Simulation summary

Formula, Space group, System, Method, Remark, Result
tetragonal Al3Ti, "I4/mmm, No. 139", "free-standing [100] NW (diameter 1.02 nm), D022 structure, 20 atoms per repeat, as Al15Ti5", PBEsol on rescaled r²SCAN geometries, functionals differ widely on its moments, largest atomic magnetic moment 0.28 μB; lowest atomic magnetic moment (negative if opposed to the largest) 0.00 μB; net sum of the atomic magnetic moments (per 20-atom cell) 0.87 μB
cubic OsAl, "Pm-3m, No. 221", "free-standing [111] NW (diameter 0.81 nm), 20 atoms per repeat, as Al10Os10", PBEsol on rescaled r²SCAN geometries, partly reconstructed from the ideal cut; functionals differ widely on its moments, largest atomic magnetic moment 0.19 μB; lowest atomic magnetic moment (negative if opposed to the largest) -0.02 μB; net sum of the atomic magnetic moments (per 20-atom cell) 0.30 μB
tetragonal W2N, "I4_1/amd, No. 141", "freestanding 0.75-nm-thick (101)-oriented thin film, 12 atomic layers, both faces W-terminated and cut 0.94 Å above the next N/W layer", RPBE on rescaled r²SCAN geometries, functionals differ widely on its moments, largest atomic magnetic moment 0.10 μB; lowest atomic magnetic moment (negative if opposed to the largest) -0.02 μB; net sum of the atomic magnetic moments (per 12-atom cell) 0.20 μB
orthorhombic HfSi2, "Cmcm, No. 63", "free-standing [001] NW (diameter 0.58 nm), 6 atoms per repeat, as Hf2Si4", PBEsol on rescaled r²SCAN geometries, -, largest atomic magnetic moment 0.00 μB